Computed values

TiSe2 in No. 162, element: Mg; the filling of voids (a learned potential's choice of filling); magnesium uptake in atoms per formula unit: 0.33